Calculated properties

DD-PBE0 on HSE06 geometries run on cubic yttrium oxide, complex formed by a N-on-O substitution and an Y vacancy (N_O–V_Y), charge +1, spin 1/2, on the Y site with 6 O at a mean 2.28 Å, about C1 symmetry, nucleus: Y with 6 O at 2.22 to 2.43 Å, 3.62 Å from the atom with the most spin (remark: the isotropic part lacks core polarization) finished: isotropic HFCC of ⁸⁹Y = 1.25 MHz, A_dip(⁸⁹Y) (A∥ = A_iso + 2A_dip) = -0.07 MHz
G0W0@ωB97X-D3(BJ)//ωB97X-D3(BJ) run on gaseous Ti(OMe)3(SMe), name: (methanethiolato)trimethoxotitanium (remark: not checked against measurements) finished: vertical ionization energy from occupied level 1 (counted from the HOMO, degenerate levels as one) = 8.5 eV, vertical ionization energy from occupied level 2 (counted from the HOMO, degenerate levels as one) = 9.5 eV, vertical ionization energy from occupied level 3 (counted from the HOMO, degenerate levels as one) = 10.6 eV, vertical ionization energy from occupied level 4 (counted from the HOMO, degenerate levels as one) = 10.8 eV, vertical ionization energy from occupied level 5 (counted from the HOMO, degenerate levels as one) = 11.1 eV, vertical ionization energy from occupied level 6 (counted from the HOMO, degenerate levels as one) = 11.4 eV